Compound	Space group	System	Method	Bulk modulus [GPa]	experiment
Au2InSb3	Imm2, No. 44	-	PET-MAD-S 1.6 (machine-learned potential)	61	-
PdSi	P2_13, No. 198	same cell size and shape as CoSi	DFT (PBE)	538	-
GaIn2P3	C222_1, No. 20	-	MACE-MPA-0 (machine-learned potential)	72	-
Ta2CP	P6_3/mmc, No. 194	-	PET-OMAD-S (machine-learned potential)	237	-
InTi	P4/mmm, No. 123	-	DFT (PBEsol)	109	-
Cd4MgS4Se	I-4m2, No. 119	-	PET-OMAD-S (machine-learned potential)	57	-
AuLa	Pm-3m, No. 221	-	PET-OMAD-S (machine-learned potential)	74	-
ZnCd2F6	P-3m1, No. 164	-	SevenNet-l3i5 (machine-learned potential)	94	-
rock-salt TiC	-	-	PBE+SOC	252	bulk modulus 241 GPa (single crystal, 298 K)
W3MoS6Se2	Imm2	-	GFN1-xTB (tight binding)	58	-
B1 CdTe	-	-	DFT (r2SCAN)	54	bulk modulus 68.7 GPa (6-coordinate, high-pressure phase)
NbHfGa6	C2/m	-	PET-MAD-S 1.6 (machine-learned potential)	101	-